DFT results

| Formula | Case | Method | Remark | Isotropic HFCC of ²⁹Si [MHz] | b(²⁹Si) (A∥ = a + 2b) [MHz] |
|---|---|---|---|---|---|
| beta-Si3N4 | point defect N_Si, charge +2, spin 1/2, about Cs symmetry, nucleus: Si with 4 N at 1.73 to 1.76 Å, 3.34 Å from the atom with the most spin, mean of 2 alike | r²SCAN on HSE06 geometries | the isotropic part lacks core polarization | 2.83 | -0.52 |
| Si | point defect Nb_i, charge 0, spin 1/2, about C3v symmetry, nucleus: Si with 4 Si at 2.31 to 2.35 Å, 4.84 Å from the atom with the most spin | PBEsol on HSE06 geometries | sensitive to the k-mesh; the isotropic part lacks core polarization | -35.2 | -4.06 |